* Ag3Ni3PdO8 (space group C2/m): r²SCAN+U V/N 12.3 Å³/atom
* LaTi4Se8 (space group R-3m): r²SCAN lanthanum 5d occupation number per atom 1.8, lanthanum 4f occupation number per atom 0.2, occupied La 4f band centre relative to EF -2.52 eV, titanium 3d occupation number per atom 2.7, occupied Ti 3d band centre relative to EF -2.82 eV, selenium 4p occupation number per atom 4.6
* RbDy(CO3)2 (space group C2/c): r²SCAN effective hole mass 15° away from the [101] direction 2.2 m0, mh* along b 3.7 m0, effective hole mass 2° away from the [10−1] direction 16 m0
* Th4P3S (space group R-3m): r²SCAN average partial charge on thorium by Bader partitioning 1.86 e, average partial charge on phosphorus by Bader partitioning -1.93 e, average partial charge on sulfur by Bader partitioning -1.66 e